Compound & System & Functional & Remark & Result \\
\hline
amorphous InGaZnO4 (cooled at 3 K/ps) & O atom (neighbours Ga at 1.92 Å (which has 5 O), Zn at 1.97 Å (3 O), In at 2.30 Å (5 O), In at 2.37 Å (6 O); 3.67 Å from the defect) at an O vacancy (charge +2; the missing O was bonded to 1 In, 1 Ga and 1 Zn; nearest metals Zn at 2.3 Å, Zn at 2.8 Å, Ga at 3.0 Å, Ga at 3.0 Å and In at 3.2 Å), 1 eV broadening, energy scale calibrated to ZnO's measured peak & r2SCAN with a full core hole & such values missed their lab check; a learned potential made the glass & onset of the O K-edge absorption (where the cross-section reaches 0.25 Mb) 532.20 eV; centroid of the O K-edge absorption (over 528 to 548 eV) 538.17 eV; peak energy of the O K-edge absorption (1st of 3 peaks) 534.3 eV; peak energy of the O K-edge absorption (2nd of 3 peaks) 537.6 eV; peak energy of the O K-edge absorption (3rd of 3 peaks) 545.5 eV \\
amorphous In-Ga-Zn oxide (In:Ga:Zn = 1:3:2) & O atom (neighbours Ga at 1.94 Å (which has 4 O), Zn at 1.98 Å (4 O), Ga at 1.99 Å (6 O); 2.19 Å from the defect) at an O vacancy (charge 0; the missing O was bonded to 3 Ga; nearest metals Ga at 1.6 Å, Ga at 2.5 Å, Zn at 2.6 Å, Ga at 2.6 Å and Ga at 3.3 Å), 1 eV broadening, energy scale calibrated to ZnO's measured peak & r2SCAN with half a core hole & such values missed their lab check; a learned potential made the glass & onset of the O K-edge absorption (where the cross-section reaches 0.25 Mb) 531.76 eV; centroid of the O K-edge absorption (over 528 to 548 eV) 538.76 eV; peak energy of the O K-edge absorption (1st of 3 peaks) 534.1 eV; peak energy of the O K-edge absorption (2nd of 3 peaks) 536.4 eV; peak energy of the O K-edge absorption (3rd of 3 peaks) 540.3 eV \\
amorphous oxide with a metal composition of In:Ga:Zn = 10:1:1 & O atom (neighbours In at 2.15 Å (which has 5 O), In at 2.17 Å (6 O), In at 2.20 Å (6 O), In at 2.24 Å (6 O)), defect-free, melt-quenched sample 7, broadened by 1 eV, energy scale aligned to the experimental peak of ZnO & r2SCAN with a full core hole & such values missed their lab check; a learned potential made the glass & onset of the O K-edge absorption (where the cross-section reaches 0.25 Mb) 531.50 eV; centroid of the O K-edge absorption (over 528 to 548 eV) 538.30 eV; peak energy of the O K-edge absorption (1st of 3 peaks) 533.3 eV; peak energy of the O K-edge absorption (2nd of 3 peaks) 535.9 eV; peak energy of the O K-edge absorption (3rd of 3 peaks) 538.2 eV \\
amorphous oxide with a metal composition of In:Ga:Zn = 2:1:3 & O atom (neighbours Ga at 1.89 Å (which has 4 O), Zn at 1.95 Å (5 O), Zn at 1.96 Å (4 O), In at 2.18 Å (6 O)), defect-free, melt-quenched sample 4, broadened by 1 eV, energy scale aligned to the experimental peak of ZnO & r2SCAN with half a core hole & such values missed their lab check; a learned potential made the glass & onset of the O K-edge absorption (where the cross-section reaches 0.25 Mb) 532.64 eV; centroid of the O K-edge absorption (over 528 to 548 eV) 539.28 eV; peak energy of the O K-edge absorption (1st of 3 peaks) 535.0 eV; peak energy of the O K-edge absorption (2nd of 3 peaks) 537.2 eV; peak energy of the O K-edge absorption (3rd of 3 peaks) 538.9 eV \\
amorphous GaZnO_x (Ga/Zn = 1/1) & hydroxyl's O at interstitial H (charge +1) & r2SCAN with a full core hole & such values missed their lab check; a learned potential made the glass; some sites include a lasting rearrangement of the glass & onset of the O K-edge absorption (where the cross-section reaches 0.25 Mb, with 1 eV broadening, calibrated to ZnO's measured peak, mean over 32 sites) 533.89 eV; onset of the O K-edge absorption (where the cross-section reaches 0.25 Mb, with 1 eV broadening, calibrated to ZnO's measured peak, lowest of 32 sites) 533.19 eV; onset of the O K-edge absorption (where the cross-section reaches 0.25 Mb, with 1 eV broadening, calibrated to ZnO's measured peak, highest of 32 sites) 534.50 eV; scatter (1σ) of the onset of the O K-edge absorption (over 32 sites) 0.29 eV; onset of the O K-edge absorption (where the cross-section reaches 0.25 Mb, with 1 eV broadening, calibrated to ZnO's measured peak, mean over the 6 sites where it's bonded to 2 Ga) 534.03 eV; onset of the O K-edge absorption (where the cross-section reaches 0.25 Mb, with 1 eV broadening, calibrated to ZnO's measured peak, mean over the 12 sites where it's bonded to 1 Ga and 1 Zn) 533.86 eV \\
amorphous GaZnO_x (Ga/Zn = 1/5) & O atom (of a hydroxyl; neighbours Zn at 1.92 Å (which has 4 O), Zn at 2.08 Å (5 O), Zn at 2.09 Å (4 O); H at 1.003 Å; 1.0 Å from the defect) at interstitial H (charge +1; as a hydroxyl; nearest metals Zn at 2.5 Å, Zn at 2.6 Å, Zn at 2.6 Å, Zn at 2.7 Å and Zn at 2.7 Å), broadening = 1 eV, energy calibrated to expt. ZnO peak & r2SCAN with a full core hole & such values missed their lab check; a learned potential made the glass; includes a lasting rearrangement of the glass & onset of the O K-edge absorption (where the cross-section reaches 0.25 Mb) 533.47 eV; centroid of the O K-edge absorption (over 528 to 548 eV) 539.90 eV; peak energy of the O K-edge absorption (1st of 4 peaks) 535.7 eV; peak energy of the O K-edge absorption (2nd of 4 peaks) 539.4 eV; peak energy of the O K-edge absorption (3rd of 4 peaks) 542.8 eV; peak energy of the O K-edge absorption (4th of 4 peaks) 545.9 eV \\
amorphous In-Ga-Zn oxide (In:Ga:Zn = 3:2:1) & O atom (neighbours Ga at 1.87 Å (which has 5 O), Zn at 1.93 Å (5 O), In at 2.09 Å (5 O)), defect-free, quenched sample 6, 1 eV broadening, energy scale calibrated to ZnO's measured peak & LAK with a full core hole on r2SCAN geometries & such values missed their lab check; a learned potential made the glass & onset of the O K-edge absorption (where the cross-section reaches 0.25 Mb) 531.86 eV; centroid of the O K-edge absorption (over 528 to 548 eV) 538.76 eV; peak energy of the O K-edge absorption (1st of 3 peaks) 534.4 eV; peak energy of the O K-edge absorption (2nd of 3 peaks) 539.0 eV; peak energy of the O K-edge absorption (3rd of 3 peaks) 544.6 eV \\
amorphous oxide with a metal composition of In:Ga:Zn = 5:1:6 & O atom (neighbours Ga at 1.89 Å (which has 4 O), Zn at 1.96 Å (4 O), In at 2.24 Å (5 O), Zn at 2.27 Å (5 O)), defect-free, melt-quenched sample 6, broadened by 1 eV, energy scale aligned to the experimental peak of ZnO & LAK with a full core hole on r2SCAN geometries & such values missed their lab check; a learned potential made the glass & onset of the O K-edge absorption (where the cross-section reaches 0.25 Mb) 532.26 eV; centroid of the O K-edge absorption (over 528 to 548 eV) 538.29 eV; peak energy of the O K-edge absorption (the only peak) 534.9 eV \\